First-principles data

geikielite (MgTiO3) (space group R-3) (start: r²SCAN) was studied in G0W0 from r²SCAN, where its lowest direct QP gap from one-shot GW starting from r2SCAN equals 5.94 eV and its energy difference between the lowest direct and fundamental quasiparticle gaps (G₀W₀, r²SCAN starting point) equals 0.02 eV. Experimentally, MgTiO3 (R-3) has a band gap of 3.7 eV (298 K).
Within r²SCAN+U, triplite-type Co2(PO4)F is found to have a maximum on-site magnetic moment of 2.63 μB, a magnetization of 0.00 T and an energy gain of the FM state over the most stable alternative spin configuration of -5 meV per magnetic atom.
orthorhombic MgSeO3 (space group #62) was studied in r²SCAN, where its formation enthalpy equals -1.8 eV per atom. In the lab, MgSeO3 (amorphous) shows a formation enthalpy of -892.22 kJ/mol (298 K).
The (001) face of tetragonal ZrSiTe (space group #129) was studied in r²SCAN+rVV10, where its surface energy equals 0.2 J m⁻².